DFT results

scalar-relativistic r2SCAN run on pair of neutral Zn and I atoms in vacuum, lowest electronic state found, interaction energy divided by the bare nuclear Coulomb repulsion (remark: not checked against measurements) finished: screening function (2.2 Å apart) = -0.000108, screening function (2.4 Å apart) = -0.000162
scalar-relativistic PBE0 run on pair of neutral H and Si atoms in vacuum, lowest-lying state found, measured from the free-atom dissociation limit (remark: not checked against measurements) finished: interaction energy (1.2 Å apart) = -1.739 eV
scalar-relativistic CCSD(T) run on pair of neutral Ne and Cu atoms in vacuum, lowest-lying state found, measured from the free-atom dissociation limit (remark: not checked against measurements) finished: interaction energy (0.45 Å apart) = 772.6 eV, interaction energy (0.5 Å apart) = 560.6 eV, interaction energy (0.6 Å apart) = 315.6 eV, interaction energy (0.7 Å apart) = 190.0 eV, interaction energy (0.8 Å apart) = 118.2 eV, interaction energy (0.9 Å apart) = 72.76 eV
DFT (r2SCAN) run on silicon (Si) (Fd-3m), (1 0 0) face, 19.0 Å thick slab, relaxed (1×1) surface cell, cleaved between planes 1.36 Å apart, topmost Si atom finished: outward displacement from the bulk site = -0.15 Å, lateral displacement from the bulk site = 0.68 Å, Bader charge = 0.14 e, shortest Si-Si distance = 2.362 Å
r2SCAN + a Boltzmann size-effect model run on C54 TiSi2 (Fddd), (001) top surface, current along [110], single crystal with fully diffuse surfaces, with a the shortest axis and c the longest (remark: not checked against measurements; its bulk resistivity comes from a calculation that missed its lab check) finished: square-wire resistivity at 295 K (5 nm wide) = 30.9 μΩ cm, square-wire resistivity at 295 K (10 nm wide) = 20.8 μΩ cm, square-wire resistivity at 295 K (20 nm wide) = 15.7 μΩ cm
ωB97M-V/C-PCM//B3LYP-D4 run on Si–O bond breaking by OH⁻(aq) in the SiF3-OB(OH)2 cluster model of borosilicate glass, 3 additional explicit water molecules, 1 M etchant, associative mechanism (remark: this method missed its lab check) finished: Gibbs energy of the product complex relative to the separated reactants (25 °C) = -92.3 kJ/mol
scalar-relativistic r2SCAN run on pair of neutral B and S atoms in vacuum, lowest electronic state found, unrestricted calculation finished: net number of unpaired spins (0.3 Å apart) = 1, net number of unpaired spins (0.35 Å apart) = 1, net number of unpaired spins (0.4 Å apart) = 1, net number of unpaired spins (0.45 Å apart) = 1, net number of unpaired spins (0.5 Å apart) = 1, net number of unpaired spins (0.6 Å apart) = 1
harmonic transition-state theory on RPBE//rev-vdW-DF2 run on cyclo[C(CH2CH3)CHCH(O)CHCHCH]_ad + O_ad → cyclo[C(CHCH3)CHCH(O)CHCHCH]_ad + OH_ad on the (111) surface of Mo finished: log10 of the forward rate constant in s⁻¹ (200 °C, per site at unit coverages) = 7.3, log10 of the forward rate constant in s⁻¹ (300 °C, per site at unit coverages) = 8.2, log10 of the forward rate constant in s⁻¹ (400 °C, per site at unit coverages) = 8.9, log10 of the backward rate constant in s⁻¹ (300 °C, per site at unit coverages) = 10.1
r2SCAN with HSE06 band edges run on polar orthorhombic hafnia (Pca21), Au_i (remark: a lower state may be missing; the carriers may be the host's own; a further charge may be stable) finished: lowest stable charge = -1 e
ωB97M-V/SMD//B3LYP-D4 with 12 explicit outer waters run on [Co(C3H2O4)(H2O)4] = [Co(C3H2O4)(OH)(H2O)3]⁻ + H⁺ in aqueous solution, ligand, in any protonation state: malonate (remark: this method missed its lab check; the method's mean absolute error on like measurements is 1.6 log units) finished: pKa at 25 °C = 9.3, standard Gibbs energy of reaction at 25 °C = 53.2 kJ/mol
PBE0-D3(BJ)/SMD//B3LYP-D4 run on the aqueous cleavage of the Si-O bond of Si(OH)3-OSi(OH)3 (a cluster model of SiO2) by H2SO4, 3 further explicit waters, etchant at 1 mol/L, its parts already together, associative path (remark: this method missed its lab check; the change with temperature is unreliable) finished: log10 of the Eyring rate per bond in s⁻¹ (80 °C, 1 mol/L of preassociated etchant) = 2.0, log10 of the Eyring rate per bond in s⁻¹ (160 °C, 1 mol/L of preassociated etchant) = 1.9
r2SCAN+rVV10 run on single Ta adatom on a free-standing pristine hexagonal SiO2 bilayer (remark: not checked against measurements; a lower path may be missing; assumes that the spin changes freely) finished: barrier to pass through the sheet from its deepest site = 2.42 eV
optB88-vdW//rev-vdW-DF2 run on dissociation of adsorbed CHNH2 into adsorbed CHNH and H on the Co/Si-terminated CoSi(100) surface (remark: the same calculation in rev-vdW-DF2 missed its lab check) finished: activation barrier from the adsorbed reactant = 1.12 eV
DFT-PBEsol run on ZrO2 (polar orthorhombic Pca2₁) doped with Sc on 6.25% of the cation sublattice and charge-balanced by vacancies on 1.56% of O sites, (001) thin film under -2% epitaxial strain, equal biaxial, one Zr30Sc2O63 SQS supercell, single-domain, Cartesian 1 along the longest lattice vector of the polar cell, 3 along +P with fluorite as the zero of polarization (remark: not checked against measurements) finished: piezoelectric constant e31 = -0.47 C/m², piezoelectric constant e32 = -1.76 C/m², piezoelectric constant e15 = -0.01 C/m², piezoelectric constant e24 = 0.90 C/m²
HSE06 on r2SCAN geometries run on amorphous In-Ga-Zn oxide (In:Ga:Zn = 2:1:1), Zn atom (bonded to 4 O at 1.88 to 1.98 Å), defect-free, quenched sample 7 (remark: such values missed their lab check; a learned potential made the glass) finished: quadrupole coupling C_Q of ⁶⁷Zn = 13.4 MHz
ωB97X-D3(BJ) run on gaseous Ta(allyl)Cl4⁺, doublet, rearranged, cation of: (allyl)tetrachlorotantalum finished: Hirshfeld charge on the Ta atom = 0.68 e, least positive Hirshfeld charge on one Cl atom = -0.01 e, most positive Hirshfeld charge on one Cl atom = 0.01 e, Hirshfeld spin population on the Ta atom = 0.10, Hirshfeld spin population on each Cl atom = 0.01